Simulation summary

r2SCANh predicts that Ga₃NP₂ (space group No. 186) has a calculated band gap of 0.20 eV.
HSE06+D3(BJ) predicts that InSeF (space group No. 12) has a bulk modulus B of 32 GPa.
SevenNet-l3i5 (machine-learned potential) predicts that Ti2Al3 (space group C2/m) (remark: doubtful: it relaxed to a cell whose proportions differ from the given one's by over 8%) has a wavenumber of the lowest-lying optical phonon at the Brillouin zone centre (negative if imaginary) of 140.4 cm⁻¹.
MACE-MPA-0 (machine-learned potential) gives In₂Rh₃Mg (space group No. 164) a bulk modulus B of 133 GPa.
DFT-PBEsol predicts that ordered Zr₁.₅Ti₀.₅NbN₃ (space group No. 156) has a V/N of 10.9 A^3/atom.
DFT-PBEsol gives MgZnAl (space group P-62m) a bulk modulus B of 66 GPa.
OFR2 gives ordered In₀.₂₅Ga₀.₂₅Al₀.₅Sb₀.₇₅As₀.₂₅ (space group No. 8) (remark: doubtful: it includes the strain energy of another functional's geometry) a formation energy from the elements of -0.03 eV per atom.
DFT (LDA) gives AlNiP (space group No. 216) a V/N of 13.0 A^3/atom.
DFT (r2SCAN) predicts that CuRuY (space group No. 74) (ε_biax = +2% in the (001) plane, all other strains zero) (remark: without LO-TO splitting) has a top zone-centre optical mode of 227 cm⁻¹.
hybrid DFT (HSE06) gives MoHfC₂ (space group No. 160) a formation energy from the elements of -0.53 eV per atom.
r2SCAN+D3(BJ) predicts that ZnCdAl2I8 (space group P1) has a wavenumber of the lowest-lying optical phonon at the Brillouin zone centre (negative if imaginary) of 26.59 cm⁻¹.
LAK predicts that CuIr₂Sc₃ (space group No. 123) (remark: doubtful) has an electronic DOS in a window of about ±0.2 eV centered on the Fermi energy of 0.409 states/eV per atom.